Calculated properties

With DD-PBE0 on HSE06 geometries, we obtain for a nickel-for-silicon substitution in β-silicon carbide (3C polytype, charge 0, spin 1, about Cs symmetry, nucleus: C with 4 Si at 1.88 to 1.89 Å, 4.76 Å from the atom with the most spin, mean of 2 alike) a ¹³C Fermi contact term a of 5.12 MHz, a dipolar ¹³C hyperfine coupling constant T (A∥ = a_iso + 2T) of 1.11 MHz and a spin density integrated over the atom's Voronoi cell of 0.019 electrons. Calculations on a free-standing (100) slab of cubic (Fm-3m) HfO₂ with 6 cation layers (H₂O coverage of 1 per 25 Å² on each side) with r²SCAN+rVV10 (remark: not checked against measurements; the film left that phase as it relaxed, and what it became depends on the search) yield a cation layer 1–2 spacing (surface layer = 1, avg. of both sides) of 2.598 Å, a cation layer 2–3 spacing (surface layer = 1, avg. of both sides) of 2.615 Å and a cation layer 3–4 spacing (surface layer = 1, avg. of both sides) of 2.611 Å.